[PET-OMat-S (machine-learned potential)] hexagonal Fe3Pd (space group P-6m2): elastic stiffness c44 = 91.73 GPa, Poisson's ratio (Voigt–Reuss–Hill average) = 0.215, polycrystalline longitudinal elastic wave velocity v_l = 5.592 km/s, polycrystalline transverse sound velocity = 3.370 km/s, Debye temperature from elastic wave velocities = 490.3 K
[TPSS] orthorhombic Zr2NbN3 (space group Cmcm): calculated electronic band gap = 0.00 eV